formation of HCOO* and H* from HCOOH* on the Ir(111) slab with EtCp preadsorbed at a surface density of 1.2 nm⁻², slab area 1.61 × 10⁻¹⁴ cm² per cell
functional: harmonic transition-state theory on rev-vdW-DF2
remark: this method missed its lab check on clean surfaces' barriers; any barrier to entering the layer is left out
log10(reaction probability per collision from the gas) at 300 °C, site blocking by the layer ignored: 0.0

surface reaction SiH₃CH₃* → SiH₂CH₃* + H* on silicon-terminated CoSi₂(111) precovered with 3.6 CO/nm², slab area 1.12 × 10⁻¹⁴ cm² per cell
functional: harmonic transition-state theory on r2SCAN+rVV10//rev-vdW-DF2
remark: the same calculation in rev-vdW-DF2 missed its lab check on clean surfaces' barriers; any barrier to entering the layer is left out
log10(reaction probability per collision from the gas) at 300 °C, site blocking by the layer ignored: -4.1

bond scission in Al(CH₃)₂Cl* to give Al(CH₃)Cl* and CH₃* on Al-terminated Al₃Ta(110) with a pre-existing F adlayer of 15.1 atoms per nm², slab area 1.4 × 10⁻¹⁴ cm² per cell
functional: harmonic transition-state theory on rev-vdW-DF2
remark: this method missed its lab check on clean surfaces' barriers; the layer has a lower arrangement that the search missed; the saddle has no imaginary mode on a rigid slab; the surface itself rearranges; counts from the reactant's rearranged layer; the search may have missed a lower arrangement of the layer; may include a further rebuilding of the surface; any barrier to entering the layer is left out; may be too fast, as any rise to the separated fragments isn't counted
log10(reaction probability per collision from the gas) at 300 °C, site blocking by the layer ignored: -8.8

the reaction HCOOH* → CHOH* + O* on Ru(10-15) precovered with 1.8 PhEt per nm², 1.69 nm² cell, PhEt: ethylbenzene
functional: harmonic transition-state theory on optB88-vdW//rev-vdW-DF2
remark: the same calculation in rev-vdW-DF2 missed its lab check on clean surfaces' barriers; any barrier to entering the layer is left out
log10(reaction probability per collision from the gas) at 300 °C, site blocking by the layer ignored: -0.2

formation of HCO* and H* from HCHO* on the Rh(111) slab with EtCp preadsorbed at a surface density of 1.9 nm⁻², slab area 1.57 × 10⁻¹⁴ cm² per cell
functional: harmonic transition-state theory on RPBE//rev-vdW-DF2
remark: any barrier to entering the layer is left out
log10(reaction probability per collision from the gas) at 300 °C, site blocking by the layer ignored: -4.4

Cl elimination from adsorbed SiHCl₃ to adsorbed SiHCl₂ on Si-terminated TaSi₂(101̄2) already carrying 7.9 Cl/nm², slab area 1.53 × 10⁻¹⁴ cm² per cell
functional: harmonic transition-state theory on rev-vdW-DF2
remark: this method missed its lab check on clean surfaces' barriers; the layer has a lower arrangement that the search missed; the surface itself rearranges; counts from the reactant's rearranged layer; the top may be too high, as its layer is in a higher form than the reactant's; may include a further rebuilding of the surface; may be too fast, as any rise to the separated fragments isn't counted
log10(reaction probability per collision from the gas) at 300 °C, site blocking by the layer ignored: -17.7

reaction Ti(CH3)Cl3* → Ti(CH2)Cl3* + H* on Al-terminated γ-TiAl(110) precovered with 3.7 CH3CH(CH2)CH3 per nm², slab area 1.37 × 10⁻¹⁴ cm² per cell
functional: harmonic transition-state theory on rev-vdW-DF2
remark: this method missed its lab check on clean surfaces' barriers; the barrier may be too high, as the path starts above the reactants' lowest state; the surface itself rearranges; the layer rearranges into a higher form than its reference, and a lower one may exist; may include a further rebuilding of the surface; any barrier to entering the layer is left out; may be too fast, as any rise to the separated fragments isn't counted
log10(reaction probability per collision from the gas) at 300 °C, site blocking by the layer ignored: -6.7

reaction RuCp2* → Ru(cyclo[CCHCHCHCH])(Cp)* + H* on Al-terminated RuAl(100) precovered with 16.1 H per nm², slab area 1.61 × 10⁻¹⁴ cm² per cell
functional: harmonic transition-state theory on RPBE//rev-vdW-DF2
remark: the barrier may be too high, as the path starts above the reactants' lowest state; the barrier may be too low, as DFT didn't follow the whole path; any barrier to entering the layer is left out; may be too fast, as any rise to the separated fragments isn't counted
log10(reaction probability per collision from the gas) at 300 °C, site blocking by the layer ignored: -7.8

reaction Mo((CH3)3CN)2Cl2* → Mo(CH3C(CH2)(CH3)N)((CH3)3CN)Cl2* + H* on Mo(110) precovered with 3.4 C2H5 per nm², slab area 1.75 × 10⁻¹⁴ cm² per cell
functional: harmonic transition-state theory on rev-vdW-DF2
remark: this method missed its lab check on clean surfaces' barriers; may be too fast, as any rise to the separated fragments isn't counted
log10(reaction probability per collision from the gas) at 300 °C, site blocking by the layer ignored: 0.0

reaction SiHCl3* → SiHCl2* + Cl* on Si-terminated PtSi(011) (axes b < a < c) precovered with 6.3 Cl per nm², slab area 1.58 × 10⁻¹⁴ cm² per cell
functional: harmonic transition-state theory on RPBE//rev-vdW-DF2
remark: the barrier may be too high, as the path starts above the reactants' lowest state; the surface itself rearranges
log10(reaction probability per collision from the gas) at 300 °C, site blocking by the layer ignored: -36.2

the reaction Ni(dmap)2* → Ni(dmap)* + dmap* on Al/Ni-terminated NiAl(110) precovered with 1.8 CH3CH(CH2)CH3 per nm², 1.64 nm² cell, dmap: 1-dimethylamino-2-propoxide
functional: harmonic transition-state theory on r2SCAN+rVV10//rev-vdW-DF2
remark: the same calculation in rev-vdW-DF2 missed its lab check on clean surfaces' barriers; the path may rise further; any barrier to entering the layer is left out; only an estimate, as no saddle converged; may be too fast, as any rise to the separated fragments isn't counted; DFT didn't follow the whole path
log10(reaction probability per collision from the gas) at 300 °C, site blocking by the layer ignored: 0.0

reaction Ni(dmap)2* → Ni(dmap)* + dmap* on Ni/Si-terminated NiSi(111) precovered with 2.6 N(CH3)2 per nm², 1.54 nm² cell, dmap: 1-dimethylamino-2-propoxide
functional: harmonic transition-state theory on r2SCAN+rVV10//rev-vdW-DF2
remark: the same calculation in rev-vdW-DF2 missed its lab check on clean surfaces' barriers; the layer rearranges into a higher form than its reference, and a lower one may exist; any barrier to entering the layer is left out; may be too fast, as any rise to the separated fragments isn't counted
log10(reaction probability per collision from the gas) at 300 °C, site blocking by the layer ignored: 0.0

the reaction Si2H6* → 2 SiH3* on Si-terminated C54-TiSi2(111) precovered with 10.3 CH3 per nm², 1.36 nm² cell
functional: harmonic transition-state theory on RPBE//rev-vdW-DF2
remark: the layer has a lower arrangement that the search missed; the barrier may be too high, as the path starts above the reactants' lowest state; the surface itself rearranges; the program warned about an electronic state; counts from the reactant's rearranged layer; the top may be too high, as its layer is in a higher form than the reactant's; may include a further rebuilding of the surface; the barrier may be too low, as DFT didn't follow the whole path
log10(reaction probability per collision from the gas) at 300 °C, site blocking by the layer ignored: -30.8

reaction SiH3N(CH3)2* → N(CH3)2* + SiH3* on Si-terminated NbSi2(10-12) precovered with 3.9 N(CH3)2 per nm², slab area 1.53 × 10⁻¹⁴ cm² per cell
functional: harmonic transition-state theory on optB88-vdW//rev-vdW-DF2
remark: the same calculation in rev-vdW-DF2 missed its lab check on clean surfaces' barriers; the layer rearranges into a higher form than its reference, and a lower one may exist; the barrier may be far too high, as the top wasn't joined to the reactant; a lower path, on which other bonds change too, may exist; no saddle, as the path falls straight to the products; may be too fast, as any rise to the separated fragments isn't counted
log10(reaction probability per collision from the gas) at 300 °C, site blocking by the layer ignored: -15.1

the reaction Cu(Me-amd)* → Cu(CH3NC(CH3)NCH2)* + H* on Al-terminated θ-CuAl2(001) precovered with 6.2 C2H5 per nm², 1.46 nm² cell, Me-amd: N,N'-dimethylacetamidinate
functional: harmonic transition-state theory on optB88-vdW//rev-vdW-DF2
remark: the same calculation in rev-vdW-DF2 missed its lab check on clean surfaces' barriers; the layer has a lower arrangement that the search missed; the surface itself rearranges; the layer rearranges into a higher form than its reference, and a lower one may exist; may be too fast, as any rise to the separated fragments isn't counted
log10(reaction probability per collision from the gas) at 300 °C, site blocking by the layer ignored: 0.0

SiH₂Cl₂* → SiHCl₂* + H* on O-precovered, Si-terminated Mo₃Si(110) (17.0 O/nm²), slab area 1.35 × 10⁻¹⁴ cm² per cell
functional: harmonic transition-state theory on optB88-vdW//rev-vdW-DF2
remark: the same calculation in rev-vdW-DF2 missed its lab check on clean surfaces' barriers; the layer has a lower arrangement that the search missed; the barrier may be too high, as the path starts above the reactants' lowest state; the surface itself rearranges; counts from the reactant's rearranged layer; the top may be too high, as its layer is in a higher form than the reactant's; the search may have missed a lower arrangement of the layer; may include a further rebuilding of the surface
log10(reaction probability per collision from the gas) at 300 °C, site blocking by the layer ignored: -56.6

reaction Sc(Me-amd)Cp2* → Sc(Me-amd)(Cp)* + (Cp)* on Al/Sc-terminated Al3Sc(111) precovered with 2.5 CH3CH(CH2)CH3 per nm², 2.03 nm² cell, Me-amd: N,N'-dimethylacetamidinate
functional: harmonic transition-state theory on r2SCAN+rVV10//rev-vdW-DF2
remark: the same calculation in rev-vdW-DF2 missed its lab check on clean surfaces' barriers; the barrier may be far too high, as the path may not begin at the reactant's lowest pose; the barrier may be far too high, as the top wasn't joined to the reactant; any barrier to entering the layer is left out; no saddle, as the path falls straight to the products; may be too fast, as any rise to the separated fragments isn't counted
log10(reaction probability per collision from the gas) at 300 °C, site blocking by the layer ignored: -7.6

splitting of surface-bound Al(CH₃)₂Cl into surface-bound Al(CH₃)₂ and Cl on the Al/Co-terminated (110) face of CoAl already carrying 6.6 CH₃ adsorbates per square nanometer, slab area 0.91 × 10⁻¹⁴ cm² per cell
functional: harmonic transition-state theory on rev-vdW-DF2
remark: this method missed its lab check on clean surfaces' barriers; the barrier may be too high, as the path starts above the reactants' lowest state; the saddle has no imaginary mode on a rigid slab; the layer rearranges into a higher form than its reference, and a lower one may exist; any barrier to entering the layer is left out
log10(reaction probability per collision from the gas) at 300 °C, site blocking by the layer ignored: -8.9

the reaction SiH3N(CH3)2* → N(CH3)2* + SiH3* on Ni-terminated δ-Ni2Si(100) (axes b < a < c) precovered with 22.9 Ni per nm², 1.05 nm² cell
functional: harmonic transition-state theory on rev-vdW-DF2
remark: this method missed its lab check on clean surfaces' barriers; may be too fast, as any rise to the separated fragments isn't counted
reactive sticking coefficient at 300 °C (log10): 0.0

Si₃H₈(ads) → SiH₃SiH₂SiH₂(ads) + H(ads) on tetragonal WSi₂(112) (Si termination, Si precoverage 14.5 nm⁻²), slab area 1.24 × 10⁻¹⁴ cm² per cell
functional: harmonic transition-state theory on RPBE//rev-vdW-DF2
remark: the barrier may be far too high, as the path may not begin at the reactant's lowest pose; the search may have missed a lower arrangement of the layer
reactive sticking coefficient at 300 °C (log10): -11.2

reaction Co(acac)2* → Co(CH3C(O)CHC(CH2)O)(acac)* + H* on Co/Si-terminated CoSi(100) precovered with 1.9 acac per nm², 1.56 nm² cell, acac: acetylacetonate
functional: harmonic transition-state theory on RPBE//rev-vdW-DF2
remark: any barrier to entering the layer is left out; may be too fast, as any rise to the separated fragments isn't counted
log10(reaction probability per collision from the gas) at 300 °C, site blocking by the layer ignored: -32.1

splitting of surface-bound SiH₃Cl into adsorbed SiH₂Cl and one hydrogen adatom on the silicon-terminated (112) face of tetragonal MoSi₂ precovered with 16.9 fluorine atoms per square nanometer, slab area 1.24 × 10⁻¹⁴ cm² per cell
functional: harmonic transition-state theory on RPBE//rev-vdW-DF2
remark: the layer has a lower arrangement that the search missed; the surface itself rearranges; the layer rearranges into a higher form than its reference, and a lower one may exist; may include a further rebuilding of the surface
log10(reaction probability per collision from the gas) at 300 °C, site blocking by the layer ignored: -27.3

surface reaction SiH₂Cl₂* → SiH₂Cl* + Cl* on silicon-terminated NiSi₂(111) precovered with 1.7 PF₃/nm², slab area 1.15 × 10⁻¹⁴ cm² per cell
functional: harmonic transition-state theory on RPBE//rev-vdW-DF2
remark: any barrier to entering the layer is left out; only an estimate, as no saddle converged
log10(reaction probability per collision from the gas) at 300 °C, site blocking by the layer ignored: -12.1

reaction SiH₂I₂* → SiHI₂* + H* on Si-terminated IrSi(011) (axes b < a < c) precovered with 19.1 Ir per nm², slab area 1.57 × 10⁻¹⁴ cm² per cell
functional: harmonic transition-state theory on optB88-vdW//rev-vdW-DF2
remark: the same calculation in rev-vdW-DF2 missed its lab check on clean surfaces' barriers; the saddle has no imaginary mode on a rigid slab; the surface itself rearranges
reactive sticking coefficient at 300 °C (log10): 0.0